Calculated properties

clean Cu(111) surface, reaction [C4H10O3Si]H* + RuO4 → [C4H10O3Si]ORuO2(OH)* at a full inhibitor layer of butyltrihydroxysilane (bound by Si(nBu)(OH)3 → SiC4H11O3* + ½ H2; 5.4 per nm²), in-plane cell area 1.48 nm², pressure of the gas 10 Pa
functional: transition-state theory on r2SCAN+rVV10
remark: not checked against measurements; the reference layer relaxed to a lower form; with estimated vibrations
log10 of the net rate per site in s⁻¹ at 150 °C, ignoring competing reactions: -8.5
log10 of the net rate per site in s⁻¹ at 250 °C, ignoring competing reactions: -6.9
log10 of the net rate per site in s⁻¹ at 350 °C, ignoring competing reactions: -5.7

clean Rh(111) surface, reaction C4H9S* → C4H9* + S* at a full inhibitor layer of butanethiol (bound by BuSH → C4H9S* + ½ H2; 7.0 per nm²), 0.99 nm² supercell
functional: transition-state theory on r2SCAN+rVV10
remark: this method missed its lab check on layers' densities and losses; a lower path may exist; r2SCAN+rVV10's magnetism here may be an artefact; the loss may only thin the layer; the product can fall back, so it assumes a further step that takes 1 s; the products may lie far above their lowest places; with estimated vibrations
log10 of the net rate per site in s⁻¹ at 150 °C, ignoring competing reactions: -15.7
log10 of the net rate per site in s⁻¹ at 250 °C, ignoring competing reactions: -12.8
log10 of the net rate per site in s⁻¹ at 350 °C, ignoring competing reactions: -10.9
log10 of the net rate per site in s⁻¹ at 450 °C, ignoring competing reactions: -9.5